When the reaction Ni(iPr-amd)2* → Ni(iPr-amd)* + iPr-amd* on Ni/Si-terminated NiSi(111) (iPr-amd: N,N'-diisopropylacetamidinate) is calculated with rev-vdW-DF2 (remark: the barrier may be far too high, as the path may not begin at the reactant's lowest pose), the Ni-N distance in the transition state (breaking bond) is 2.50 Å, the magnitude of the transition state's imaginary frequency (rigid slab) is 169 cm-1, the net Bader charge on the adsorbate in the transition state is -1.27 e and the zero-point correction to the forward barrier is -0.01 eV.